With HSEsol, we obtain for SrCaPb2TeSeS2 in Pm (remark: doubtful: it includes the strain energy of another functional's geometry) a SrCaPb2TeS3–SrCaPb2TeSe3 mixing energy (Pm endmembers as reference) of -9.238 meV/atom.
With HSEsol, we obtain for CaPb2SSe2SrTe in Pm (remark: doubtful: it includes the strain energy of another functional's geometry) a SrCaPb2TeS3–SrCaPb2TeSe3 mixing energy (Pm endmembers as reference) of -12.53 meV/atom.